Simulation summary

PBE gives tetragonal WO₃ [P4/ncc] an energy relative to the P4̄21m phase of 3.97 meV per atom.
GFN1-xTB (tight binding) gives WSe₃ [Pm3̄m] (remark: doubtful) an energy relative to the P4̄21m phase of 58.06 meV per atom.
PET-OMat-S (machine-learned potential) gives TiVO₄ [I4̄m2] (relaxed from the Imm2 structure) an energy relative to the P4̄21m phase of 6.84 meV per atom.